Task: estimate the r²SCAN and r²SCAN+rVV10 result for HgMgTe₂ [Pmn2₁] (remark: signs depend on the cell's orientation).
Answer: linear electrooptic coefficient r13 (ionic term) 4.92 pm/V, linear electrooptic coefficient r51 (ionic term) 3.39 pm/V, linear electrooptic coefficient r23 (ionic term) -2.31 pm/V, linear electrooptic coefficient r42 (ionic term) -1.80 pm/V and linear electrooptic coefficient r33 (ionic term) 0.81 pm/V

Task: estimate the r²SCAN and r²SCAN+rVV10 result for Hf(H₂PO₄)(PO₄)·2H₂O [P2₁] (remark: signs depend on the cell's orientation).
Answer: linear electrooptic coefficient r43 (ionic term) -0.77 pm/V, linear electrooptic coefficient r22 (ionic term) 0.51 pm/V, linear electrooptic coefficient r52 (ionic term) 0.46 pm/V, linear electrooptic coefficient r12 (ionic term) -0.33 pm/V, linear electrooptic coefficient r32 (ionic term) -0.27 pm/V and linear electrooptic coefficient r61 (ionic term) -0.15 pm/V

Task: estimate the r2SCAN result for MgBi₄O₈ [P1] (remark: signs depend on the cell's orientation).
Answer: linear electrooptic coefficient r33 (ionic term) 10.9 pm/V, linear electrooptic coefficient r11 (ionic term) -5.69 pm/V, linear electrooptic coefficient r23 (ionic term) 5.60 pm/V, linear electrooptic coefficient r42 (ionic term) 4.24 pm/V, linear electrooptic coefficient r22 (ionic term) -0.59 pm/V and linear electrooptic coefficient r61 (ionic term) -1.58 pm/V

Task: estimate the r2SCAN result for AlPS₄ (aluminum thiophosphate) [I4̄] (remark: signs depend on the cell's orientation).
Answer: linear electrooptic coefficient r41 (ionic term) 0.46 pm/V, linear electrooptic coefficient r63 (ionic term) 0.38 pm/V, linear electrooptic coefficient r51 (ionic term) 0.17 pm/V and linear electrooptic coefficient r13 (ionic term) -0.02 pm/V

Task: estimate the r²SCAN and r²SCAN+rVV10 result for Ba2YInS5 [Cmc21] (remark: signs depend on the cell's orientation).
Answer: linear electrooptic coefficient r13 (ionic term) 0.43 pm/V, linear electrooptic coefficient r51 (ionic term) 0.35 pm/V, linear electrooptic coefficient r23 (ionic term) -0.63 pm/V, linear electrooptic coefficient r42 (ionic term) -0.45 pm/V and linear electrooptic coefficient r33 (ionic term) 0.05 pm/V

Q: What does r2SCAN give for Al₈BeMg₃O₁₆ [P6₃mc] (remark: signs depend on the cell's orientation)?
A: The linear electrooptic coefficient r33 (ionic term) is -0.08 pm/V, the linear electrooptic coefficient r13 (ionic term) is 0.05 pm/V and the linear electrooptic coefficient r51 (ionic term) is 0.04 pm/V.

Q: What does r2SCAN give for Zn₂GeSiN₄ [I4̄] (remark: signs depend on the cell's orientation)?
A: The linear electrooptic coefficient r41 (ionic term) is 0.24 pm/V, the linear electrooptic coefficient r63 (ionic term) is 0.25 pm/V, the linear electrooptic coefficient r51 (ionic term) is 0.01 pm/V and the linear electrooptic coefficient r13 (ionic term) is -0.04 pm/V.

Task: estimate the r²SCAN and r²SCAN+rVV10 result for BiSr₄NTe [I4mm] (remark: signs depend on the cell's orientation).
Answer: linear electrooptic coefficient r13 (ionic term) 3.88 pm/V, linear electrooptic coefficient r33 (ionic term) 1.66 pm/V and linear electrooptic coefficient r51 (ionic term) 1.42 pm/V

Q: What does r2SCAN give for TiZrBa₂N₄ [P4mm] (remark: signs depend on the cell's orientation)?
A: The linear electrooptic coefficient r51 (ionic term) is 1.13 pm/V, the linear electrooptic coefficient r13 (ionic term) is 0.88 pm/V and the linear electrooptic coefficient r33 (ionic term) is -0.02 pm/V.

Task: estimate the r2SCAN result for AlScMgO₄ [R3m] (remark: signs depend on the cell's orientation).
Answer: linear electrooptic coefficient r22 (ionic term) 0.57 pm/V, linear electrooptic coefficient r33 (ionic term) 0.32 pm/V, linear electrooptic coefficient r13 (ionic term) 0.21 pm/V and linear electrooptic coefficient r51 (ionic term) -0.08 pm/V

Task: estimate the r2SCAN result for AlAs (aluminum arsenide) (remark: signs depend on the cell's orientation).
Answer: linear electrooptic coefficient r41 (ionic term) 0.60 pm/V

Q: What does r²SCAN and r²SCAN+rVV10 give for Ga₂ZnTe₂S₂ [P1] (remark: signs depend on the cell's orientation)?
A: The linear electrooptic coefficient r52 (ionic term) is 0.41 pm/V, the linear electrooptic coefficient r63 (ionic term) is 0.26 pm/V, the linear electrooptic coefficient r41 (ionic term) is 0.58 pm/V, the linear electrooptic coefficient r43 (ionic term) is 0.58 pm/V, the linear electrooptic coefficient r32 (ionic term) is 0.26 pm/V and the linear electrooptic coefficient r22 (ionic term) is 0.49 pm/V.